Computed values

At the r2SCAN+rVV10 level, monoclinic Na2HgZrSe4 (P2/m, No. 10) shows an electron effective mass along b of 0.30 m_e, a me* at 14° from [101] of 0.86 m_e and a me* at 14° from [10−1] of 3.1 m_e.
At the r2SCAN+rVV10 shifted to the HSE06 gap level, triclinic C14H28N4O18S2V2 (P-1, No. 2) shows a principal index of refraction at λ = 589 nm with vibration direction 40° from c of 1.60, a principal refractive index at 589 nm (12° from b) of 1.66 and a n(589 nm) at 33° from the a axis of 1.69.
According to DFT (r2SCAN), tetragonal PdCu2Zn3 (P4/mmm, No. 123) has a lightness (L*) of 89, an a* value of 4, a color parameter b* of 19 and a C* of 20.
According to r2SCAN shifted to the HSE06 gap with spin–orbit coupling, monoclinic Rb3Bi2SbTe6 (C2/m, No. 12) has a real part of the refractive index for E ∥ b at 589 nm of 4.24, a refractive index at 589 nm nearly normal to the ab plane of 3.91 and a n(589 nm) at 5° from the a axis of 4.30.